First-principles data

| crystal | space group | system | theory | energy measured from that of the P3̄m1 ordering with an unlike-pair fraction of 33% [meV atom⁻¹] |
|---|---|---|---|---|
| ScInAlN₃ | P3m1, No. 156 | P3m1 order with 17% unlike pairs | PET-OMAD-S (machine-learned potential) | -7.208 |
| VHfTaC₃ | P3̄m1, No. 164 | P-3m1 order with 0% unlike pairs | PET-OMAD-S (machine-learned potential) | 17.35 |